Computed values

With DFT (PBEsol), we obtain for Sn2Si3Ge5 (#8) a lattice constant a of 13.55 angstrom, a b lattice parameter of 4.074 angstrom, a length of lattice vector c of 9.985 angstrom, a mass density of 4.737 g/cm^3, an average distance from each atom to its closest neighbor of 2.453 angstrom and a ∠(a, c) of the conventional cell of 119.4 deg.
Calculations on GaScBN3 (P3m1) with DFT (PBE) yield a calculated smallest valence-to-conduction band gap at the same k-point of 2.448 eV.